DFT results

Sn0.76Ga0.14Zn0.1O1.83 glass
functional: r2SCAN
remark: a learned potential made the glass
static dielectric constant ε0: 13.5

amorphous Si54Mg46 oxynitride with 43% N
functional: r2SCAN
remark: a learned potential made the glass
static dielectric constant ε0: 9.06

amorphous B50Al31Si19 oxide
functional: r2SCAN
remark: a learned potential made the glass
static dielectric constant ε0: 4.75

Sn0.57Zn0.25In0.18O1.66 glass
functional: r2SCAN
remark: a learned potential made the glass
static dielectric constant ε0: 14.6

Si0.52N0.48 glass (density 2.875 g/cm³)
functional: r2SCAN
remark: a learned potential made the glass
static dielectric constant ε0: 10.2

Ge39Se48Te13 glass
functional: r2SCAN
remark: a learned potential made the glass
static dielectric constant ε0: 13.8

Ge25S14Se61 glass
functional: r2SCAN
remark: a learned potential made the glass
static dielectric constant ε0: 7.13

In0.59Si0.22Sn0.19O1.705 glass
functional: r2SCAN
remark: a learned potential made the glass
static dielectric constant ε0: 14.3